DFT results

amorphous InGaZnO4, O atom (bonded to 3 In; 3.59 Å from the defect) at an O vacancy holding one H (charge -1; as H on metal; the missing O was bonded to 2 Ga and 1 Zn; nearest metals Ga at 1.9 Å, Zn at 2.1 Å, Ga at 2.7 Å, Ga at 3.1 Å and Zn at 3.4 Å); DFT-r2SCAN (remark: such values missed their lab check; a learned potential made the glass; it may ionize in a larger cell; metals trap two of the electrons, and in HSE06 such forms are almost never as stable as charge +1); ¹⁷O NMR quadrupolar coupling parameter C_Q: 4.69 MHz; EFG tensor asymmetry: 0.50